With r2SCAN+rVV10, we obtain for YGe(001) (Cmcm) on a Ge2Sb2Te5(0001) (P-3m1) substrate a shortest nearest-neighbor distance across the interface of 2.73 Å and an interface dipole of -1.11 eV.
Calculations on the CoSi2(111)/single-layer ZrSe2 junction with r2SCAN+rVV10 yield a rigid work of separation of 0.710 J/m2, a vertical separation dz at the interface of 2.54 Å, a contact work function of 5.20 eV and a change in E_vac after adding the 2D layer of -0.181 eV.
Calculations on the Cu2O(110) (Pn-3m)/InP(110) (F-43m) heterojunction with r2SCAN+rVV10 with HSE06 band edges yield a band offset VBM(Cu2O) − VBM(InP) of -0.0209 eV and a band offset CBM(Cu2O) − CBM(InP) of 0.549 eV.
Calculations on a Co3Nb gate electrode on HfO2 with r²SCAN (remark: a learned potential made the glass; this method failed a lab check: effective work function on HfO₂) yield a Φm,eff of 4.12 eV.
Calculations on the interface of AlxGa1−xAs (x = 0.4375) with Ge1−xSnx (x = 0.125) on Ge(110) with HSE06 + SOC (remark: this method failed a lab check: barrier for electrons) yield a band offset CBM(Ge0.875Sn0.125) − CBM(Al0.4375Ga0.5625As) of -0.513 eV.
With r2SCAN+rVV10 with HSE06 band edges, we obtain for the 2D heterostructure CH/ZrSSe (remark: unreliable, as it has next to no gap; this method failed a lab check: barrier for holes) a band offset VBM(ZrSSe) − VBM(CH) of -0.564 eV.
Calculations on P4/mmm CoPt(101) on Fm-3m LaMg3(111) with r2SCAN+rVV10 yield an interfacial work of separation of 3.15 J/m2, a shortest nearest-neighbor distance across the interface of 2.56 Å and a ΔΦ (CoPt relative to LaMg3) of 1.41 eV.
Calculations on the WSi2(001) (I4/mmm)/La2O2Te(101) (I4/mmm) contact, lattice match 2 with r2SCAN+rVV10 with HSE06 band edges (remark: this method failed a lab check: a barrier's change between two metals on one substrate) yield a Schottky barrier Φn of 1.81 eV and a Schottky barrier Φp of 0.808 eV.
Calculations on P-3m1 TiSe2(0001) on P-62m NaO(0001) with r2SCAN+rVV10 (remark: this method failed a lab check: work of separation) yield an interfacial work of separation of 0.508 J/m2.
Calculations on Pm-3m Sr3SnO(100) on I-42d MgGeAs2(001), fit 2 with r2SCAN+rVV10 (remark: this method failed a lab check: work of separation) yield an interfacial work of separation of 1.74 J/m2.
With r2SCAN+rVV10, we obtain for RbAgO(100) (I4/mmm) on a MoSe2(0001) (P63/mmc) substrate an interfacial work of separation of 0.171 J/m2, a shortest nearest-neighbor distance across the interface of 3.29 Å and an interface dipole of -1.11 eV.
Calculations on the GdScO3(001) (Pnma)/AlInP2(100) (P-4m2) [zincblende (110)] heterojunction with r2SCAN+rVV10 with HSE06 band edges (remark: 4f levels left out) yield a band offset VBM(GdScO3) − VBM(AlInP2) of -2.30 eV and a band offset CBM(GdScO3) − CBM(AlInP2) of 1.79 eV.
Calculations on RbLuO2(10-14) (R-3m) on a ZnO(10-10) (P63mc) substrate, lattice match 4 with r2SCAN+rVV10 yield an interfacial work of separation of 1.14 J/m2, a shortest nearest-neighbor distance across the interface of 1.94 Å and an interface dipole of -2.33 eV.
Calculations on YCu2Ge2 (I4/mmm) with r²SCAN yield a ΔHf of -0.6 eV/atom.
With r2SCAN+rVV10 with HSE06 band edges, we obtain for PtSTe on GeSe a band offset CBM(PtSTe) − CBM(GeSe) of -0.610 eV.
With r2SCAN+rVV10, we obtain for Fm-3m Co2FeGa(111) on R-3m Ge4As2Te7(0001) a shortest nearest-neighbor distance across the interface of 2.56 Å and an interface dipole of -0.0164 eV.